| crystal | system | theory | remark | isotropic component of the ⁹¹Zr hyperfine tensor [MHz] |
|---|---|---|---|---|
| monoclinic ZrO2 | N–Sr defect pair (NO–SrZr), charge +2, spin 1/2, on the O site with 3 Zr at a mean 2.09 Å, about C1 symmetry, nucleus: Zr with 7 O at 2.01 to 2.32 Å and 1 N at 2.63 Å, 2.63 Å from the atom with the most spin | HSE06 | the isotropic part is numerically unsure by about 3 MHz; the isotropic part lacks core polarization | -9.78 |